- SrCa₂PbTeSe₃ (Pm): r²SCAN50+SOC (remark: doubtful: it includes the strain energy of another functional's geometry) energy of mixing from SrCa2PbTe4 and SrCa2PbSe4 in the P2/m structure 24.91 meV/atom